Simulation summary

Bi2Sb4Se3Te6 (C2/m); PET-OMat-S+D3(BJ) (machine-learned potential) (remark: without LO-TO splitting); highest zone-center phonon frequency 171 cm-1
(0001) ilmenite-type zinc metastannate surface, slab thickness = 9.5 Å; HSE06@PBE; ionization energy 8.30 eV